Q: What does r2SCAN+rVV10 give for vacancy-compensated La-doped Pca2₁ HfO2, La on 6.25% of cation sites and vacancies on 1.56% of O sites ((001) epitaxial film, biaxial strain of +1%, alloy modelled by one Hf30La2O63 SQS, spatially uniform switching via a tetragonal structure) (remark: this method missed its lab check; the tetragonal structure is no minimum here, so the path may pass by others; real films switch at far lower fields)?
A: The intrinsic Ec from the steepest slope of the path (forward) is 13.0 MV/cm and the intrinsic switching field from the maximum slope of the energy path, backward is 10.0 MV/cm.

Q: What does DFT (LDA) give for the noncentrosymmetric orthorhombic Pca2₁ polymorph of Hf0.5Zr0.5O2 ((101)-oriented film at -2% epitaxial strain, biaxial, one Hf16Zr16O64 special quasirandom structure, uniform switching in which polar layers become spacers and vice versa) (remark: the same calculation in r2SCAN+rVV10 missed its lab check; real films switch at far lower fields)?
A: The intrinsic Ec from the steepest slope of the path (forward) is 13.2 MV/cm and the intrinsic switching field from the maximum slope of the energy path, backward is 15.0 MV/cm.

Task: estimate the DFT (LDA) result for Mg/Zr co-substituted wurtzite GaN with cation-site fractions of 8.33% Mg and 8.33% Zr ((0001)-oriented film at -2% epitaxial strain, biaxial, one Ga40Mg4Zr4N48 special quasirandom structure, uniform switching through the hexagonal layered (h-BN-type) phase) (remark: the same calculation in r2SCAN+rVV10 missed its lab check; real films switch at far lower fields).
Answer: intrinsic Ec from the steepest slope of the path (forward) 42.9 MV/cm and intrinsic switching field from the maximum slope of the energy path, backward 42.6 MV/cm

Q: What does DFT-PBEsol give for polar o-HfO2 co-doped on the cation sublattice with Sr (3.12%) and Ta (6.25%) (fully relaxed, one Hf29Ta2SrO64 SQS, uniform switching through the tetragonal P4_2/nmc structure) (remark: the same calculation in r2SCAN+rVV10 missed its lab check; real films switch at far lower fields)?
A: The intrinsic Ec from the steepest slope of the path (forward) is 16.3 MV/cm and the intrinsic switching field from the maximum slope of the energy path, backward is 16.2 MV/cm.

Task: estimate the DFT-r2SCAN result for vacancy-compensated Nd-doped Pca2₁ HfO2, Nd on 6.25% of cation sites and vacancies on 1.56% of O sites ((001) film, 0% biaxial strain, Hf30Nd2O63 SQS cell, homogeneous polarization switching via Pbcm with O crossing the cation planes) (remark: the same calculation in r2SCAN+rVV10 missed its lab check; real films switch at far lower fields).
Answer: intrinsic Ec from the steepest slope of the path (forward) 18.8 MV/cm and intrinsic switching field from the maximum slope of the energy path, backward 18.6 MV/cm

Q: What does DFT-PBEsol give for vacancy-compensated Lu-doped Pca2₁ ZrO2, Lu on 6.25% of cation sites and vacancies on 1.56% of O sites ((111) film, -2% biaxial strain, Zr30Lu2O63 SQS cell, homogeneous polarization switching via Pbcm with O crossing the cation planes) (remark: the same calculation in r2SCAN+rVV10 missed its lab check; real films switch at far lower fields)?
A: The intrinsic Ec from the steepest slope of the path (forward) is 15.1 MV/cm and the intrinsic switching field from the maximum slope of the energy path, backward is 13.8 MV/cm.

Task: estimate the r2SCAN+rVV10 result for vacancy-compensated Ba-doped Pca2₁ ZrO2, Ba on 6.25% of cation sites and vacancies on 3.12% of O sites ((111) film, 0% biaxial strain, Zr30Ba2O62 SQS cell, homogeneous polarization switching via Pbcm with O crossing the cation planes) (remark: this method missed its lab check; real films switch at far lower fields).
Answer: intrinsic Ec from the steepest slope of the path (forward) 16.0 MV/cm and intrinsic switching field from the maximum slope of the energy path, backward 14.2 MV/cm

Q: What does DFT (LDA) give for cation–anion codoped Pca2₁ Hf0.5Zr0.5O2 (La on 6.25% of cation sites, H on 3.12% of anion sites) (fully relaxed, one Hf15Zr15La2O62H2 SQS, uniform switching through the tetragonal P4_2/nmc structure) (remark: the same calculation in r2SCAN+rVV10 missed its lab check; real films switch at far lower fields)?
A: The intrinsic Ec from the steepest slope of the path (forward) is 12.3 MV/cm and the intrinsic switching field from the maximum slope of the energy path, backward is 8.5 MV/cm.

Task: estimate the DFT (LDA) result for polar o-HfO2 co-doped on the cation sublattice with Mg (6.25%) and Mo (6.25%) (stress-free, one Hf28Mg2Mo2O64 SQS, homogeneous ferroelectric reversal, oxygen shifting across the cation planes via the Pbcm phase) (remark: the same calculation in r2SCAN+rVV10 missed its lab check; real films switch at far lower fields).
Answer: intrinsic Ec from the steepest slope of the path (forward) 17.4 MV/cm and intrinsic switching field from the maximum slope of the energy path, backward 16.4 MV/cm

Q: What does DFT-r2SCAN give for cation–anion codoped Pca2₁ Hf0.5Zr0.5O2 (Al on 6.25% of cation sites, H on 3.12% of anion sites) (fully relaxed, one Hf15Zr15Al2O62H2 SQS, uniform switching through the tetragonal P4_2/nmc structure) (remark: the same calculation in r2SCAN+rVV10 missed its lab check; real films switch at far lower fields)?
A: The intrinsic Ec from the steepest slope of the path (forward) is 9.7 MV/cm and the intrinsic switching field from the maximum slope of the energy path, backward is 6.4 MV/cm.

Task: estimate the DFT-PBEsol result for HfO2:S in the polar Pca21 orthorhombic phase, 3.12% anion-site substitution (mechanically free, Hf32O62S2 cell, homogeneous polarization reversal along the pathway through the tetragonal polymorph) (remark: the same calculation in r2SCAN+rVV10 missed its lab check; the tetragonal structure is distorted; real films switch at far lower fields).
Answer: intrinsic Ec from the steepest slope of the path (forward) 18.7 MV/cm and intrinsic switching field from the maximum slope of the energy path, backward 20.1 MV/cm

Q: What does r2SCAN+rVV10 give for polar o-HfO2 co-doped on the cation sublattice with Y (6.25%) and Nb (6.25%) ((001) film, 0% biaxial strain, Hf28Y2Nb2O64 SQS cell, homogeneous polarization switching via Pbcm with O crossing the cation planes) (remark: this method missed its lab check; real films switch at far lower fields)?
A: The intrinsic Ec from the steepest slope of the path (forward) is 17.4 MV/cm and the intrinsic switching field from the maximum slope of the energy path, backward is 17.3 MV/cm.